Calculated properties

| compound | system | method | remark | ΔE_vac relative to the adsorbate-free surface [eV] |
|---|---|---|---|---|
| clean AlN(10-10) surface | intact adsorbed pyridine, surface coverage 1.08 nm⁻² | r2SCAN on r2SCAN+rVV10 geometries | - | -1.59 |
| am-Al2O3 with a surface OH concentration of 7.2 per nm² | intact adsorbed SiMe3(NMe2), surface coverage 0.90 nm⁻² | r2SCAN on r2SCAN+rVV10 geometries | one small patch, and a learned potential made the glass; the surface is metastable, as it has a lower form | -0.76 |
| OH-terminated α-quartz SiO2(0001) with 9.7 OH nm⁻² as geminal silanols | intact adsorbed HNMe2, surface coverage 0.70 nm⁻² | r2SCAN on r2SCAN+rVV10 geometries | - | -0.93 |
| hydroxylated (-111) face of monoclinic-phase HfO2 bearing 2.3 terminal and 2.3 bridging OH groups per square nanometer | intact adsorbed HfCl4, surface coverage 0.76 nm⁻² | r2SCAN on r2SCAN+rVV10 geometries | partly dissociated, with a bond stretched by over 18%; at best metastable, as a reacted form is lower; a bond of the surface opens | 1.02 |
| β-Si3N4(0001) surface with 6.0 NH2 and 6.0 NH groups per nm² | adsorbed product of the step N-H* + WCl5 → N-WCl4* + HCl, surface coverage 0.67 nm⁻² | r2SCAN on r2SCAN+rVV10 geometries | the product may have lower forms | 1.98 |
| H–Si(100)(2×1) with one Si–H bond per dimer atom | adsorbed product of the step Si-H* + Hf(NEt2)4 → Si-Hf(NEt2)3* + HNEt2, surface coverage 0.85 nm⁻² | r2SCAN on r2SCAN+rVV10 geometries | the product may have lower forms | -0.87 |
| hydroxylated hexagonal La2O3(0001), with 10.0 OH per nm² | adsorbed product of the step O-H* + ZrCp(NMe2)3 → O-Zr(C5H5)(NMe2)2* + HNMe2, coverage 0.83 per nm² | r2SCAN on r2SCAN+rVV10 geometries | one of several forms of this termination; the surface is metastable, as it has a lower form; the product may have lower forms | 0.60 |
| bare Si0.5Ge0.5(100), with buckled dimers (p(2×2)) | reacted SiMe2(NMe2)2 (split into C4H12NSi (on Ge and Si) and C2H6N (on Si)), coverage 0.82 per nm² | r2SCAN on r2SCAN+rVV10 geometries | one random arrangement of the alloy; other products may be lower | -1.30 |
| am-InGaZnO4 with a surface OH concentration of 6.9 per nm² | adsorbed product of the step O-Zr(NEtMe)3* + H2O → O-Zr(NEtMe)2(OH)* + HNEtMe (earlier: Zr(NEtMe)4 binds at O-H and loses NEtMe as HNEtMe), surface coverage 0.86 nm⁻² | r2SCAN on r2SCAN+rVV10 geometries | one small patch, and a learned potential made the glass; the surface is metastable, as it has a lower form; the product may have lower forms | -0.38 |
| bare Ge(100) p(2×2) surface with tilted dimers | reacted O2 (split into 2 × O (on Ge)), surface coverage 0.78 nm⁻² | r2SCAN on r2SCAN+rVV10 geometries | other products may be lower | 0.22 |
| OH-covered 4H-SiC (0001) face (one OH per topmost silicon atom) | intact adsorbed AlMe2Cl, surface coverage 1.02 nm⁻² | r2SCAN on r2SCAN+rVV10 geometries | an idealized termination | 0.91 |